First-principles data

| compound | space group | system | functional | remark | result | lab value |
|---|---|---|---|---|---|---|
| Pb4SSeTe2 | Imm2 | - | DFT-r2SCAN | - | formation enthalpy -0.55 eV per atom | - |
| hexagonal Sc2InTe | P6_3/mmc, hexagonal | - | r2SCAN+rVV10 | - | formation enthalpy -0.83 eV per atom | - |
| rhombohedral Y8FeSb3Te4 | R-3m, rhombohedral | - | MACE-MPA-0 (machine-learned potential) | - | bulk modulus 55 GPa | - |
| orthorhombic Ga4Al3N3As4 | Imm2, orthorhombic | - | SevenNet-0 (machine-learned potential) | without LO-TO splitting | maximum zone-center phonon frequency (no LO-TO splitting) 439 cm^-1 | - |
| orthorhombic Ru3Ir4Co | Amm2, orthorhombic | under uniaxial strain of +3% in the [100] direction, other dimensions fixed | DFT-r2SCAN | - | mean density of states in a window of roughly ±0.2 eV centred on E_F 1.106 states/eV per atom; strain energy per atom 20.14 meV/atom; uniaxial normal stress (compression negative) 15.27 GPa | - |
| monoclinic BaV3O8 | P2_1/m, monoclinic | - | DFT-r2SCAN | - | formation enthalpy -2.83 eV per atom | - |
| monoclinic Bi2TeSe2 | C2/m, monoclinic | - | r2SCAN+D3(BJ) | - | formation enthalpy -0.39 eV per atom | Bi2TeSe2 (R-3m): formation enthalpy -128 kJ/mol |
| Ti2ZrSiGe5 | C2 | - | DFT-r2SCAN | - | formation enthalpy -0.41 eV per atom | - |
| hexagonal cuprous chromite | P6_3/mmc, hexagonal | ↑↑↓↓ spin order | HLE17 | - | total magnetic moment per atom 0.00 μB/atom | - |
| rhombohedral Ti2HfVN4 | R3m, rhombohedral | - | DFT-PBEsol | - | V/N 9.6 A^3/atom | - |
| monoclinic K2CdCl4 | C2/m, monoclinic | - | MS1 | doubtful | hole conductivity effective mass (directional harmonic mean) 1.639 mₑ | - |
| Mg3Nb2O8 | C2/m | -2% uniaxial strain along [100] | DFT-PBEsol | - | calculated direct band gap 4.473 eV | - |